{"compound": "RuAl (CsCl-type) Σ9[1-10](221) STGB with S on Al sites", "system": "1.25 solutes per nm² of boundary", "method": "r2SCAN", "remark": "not checked against measurements", "ΔE_seg, most stable site, referenced to the like site in bulk RuAl (negative for binding) [eV]": -0.80}